Task: estimate the ωB97M-V//r2SCAN+rVV10 result for the reaction [C2H3O2]* + Ru(chd)(CO)3 → [C2H3O2]Ru(chd)(CO)2* + CO (Ru(chd)(CO)3 = tricarbonyl(1,3-cyclohexadiene)ruthenium) at a full inhibitor layer of acetic acid (bound by AcOH + NH2* → C2H3O2* + NH3; 4.3 per nm²), less one molecule per cell, on amorphous Si3N4 with 4.3 NH2 and 4.3 NH per nm² (1.16 nm² cell) (remark: not checked against measurements; from a constrained structure, not a true saddle; its edge-sharing tetrahedra may be unusually reactive; one patch of a glass that a learned potential made; the slab has a lower form).
Answer: apparent barrier (transition state vs. separated reactants) 1.09 eV and activation barrier relative to the adsorbed state 1.98 eV

Q: What does optB88-vdW//r2SCAN+rVV10 give for the reaction O-H* + HfCp(NMe2)3 → O-Hf(C5H5)(NMe2)2* + HNMe2 (HfCp(NMe2)3 = (cyclopentadienyl)tris(dimethylamido)hafnium) at a full inhibitor layer of trimethoxy(phenyl)silane (bound by SiPh(OMe)3 + H* → SiC8H11O2* + CH4O; 2.1 per nm²) on a-SiO2 slab with 4.1 surface OH per nm² (1.45 nm² cell) (remark: not checked against measurements; an unconfirmed saddle; one patch of a glass that a learned potential made; the slab has a lower form)?
A: The apparent barrier (transition state vs. separated reactants) is -0.06 eV, the activation barrier relative to the adsorbed state is 0.95 eV and the ΔETS = ETS(with inhibitor) − ETS(without inhibitor), best site on each surface is 1.84 eV.

Q: What does optB88-vdW//r2SCAN+rVV10 give for the reaction [C5H9O2]* + MoCl5 → Cl* + [C5H9O2]MoCl4 at a full inhibitor layer of pivalic acid (bound by tBuCOOH + OH* → C5H9O2* + H2O; 3.6 per nm²), less one molecule per cell, on a-Al2O3 slab with 7.2 surface OH per nm² (1.11 nm² cell) (remark: not checked against measurements; from a constrained structure, not a true saddle; one patch of a glass that a learned potential made; the slab has a lower form)?
A: The apparent barrier (transition state vs. separated reactants) is 0.06 eV and the activation barrier relative to the adsorbed state is 1.08 eV.

Q: What does optB88-vdW//r2SCAN+rVV10 give for the reaction AlMe3 → AlMe2* + Me* (AlMe3 = trimethylaluminium) at a full inhibitor layer of (dimethylamino)trimethylsilane (bound by SiMe3(NMe2) → SiC5H14N* + ½ H2; 1.9 per nm²), less one molecule per cell, on bare Ru(0001) slab (1.57 nm² cell) (remark: not checked against measurements; from a constrained structure, not a true saddle)?
A: The apparent barrier (transition state vs. separated reactants) is -1.82 eV.

Task: estimate the rev-vdW-DF2//r2SCAN+rVV10 result for the reaction Hf(NMe2)4 → Hf(NMe2)3* + NMe2* (Hf(NMe2)4 = tetrakis(dimethylamido)hafnium) at a full inhibitor layer of hexanethiol (bound by HexSH → C6H13S* + ½ H2; 6.1 per nm²), less one molecule per cell, on bare W(110) slab (1.48 nm² cell) (remark: not checked against measurements; from a constrained structure, not a true saddle; the reference layer relaxed to a lower form).
Answer: apparent barrier (transition state vs. separated reactants) 6.71 eV, activation barrier relative to the adsorbed state 7.38 eV and ΔETS = ETS(with inhibitor) − ETS(without inhibitor), best site on each surface 9.71 eV

Task: estimate the rev-vdW-DF2//r2SCAN+rVV10 result for the reaction [C2H2N3]* + MoO2Cl2 → Cl* + [C2H2N3]MoO2Cl* at a full inhibitor layer of 1,2,4-triazole (bound by triazole → C2H2N3* + ½ H2; 5.6 per nm²), less one molecule per cell, on clean (100) surface of TiN (1.78 nm² cell) (remark: not checked against measurements).
Answer: apparent barrier (transition state vs. separated reactants) -0.22 eV and activation barrier relative to the adsorbed state 1.12 eV